Simulation summary

Q: What does PET-OMat-S (machine-learned potential) give for BaO6SrTi2 in P4/mmm, tetragonal (biaxially strained by -1% in the (001) plane)?
A: The energy relative to the unstrained cell is 2.648 meV/atom and the mean in-plane stress, positive in tension is -3.428 GPa.

Task: estimate the PBE result for defect chalcopyrite mercury selenogallate (ε_[001] = -0.75%, uniaxial).
Answer: hole mass (harmonic mean over directions) 0.235 m_e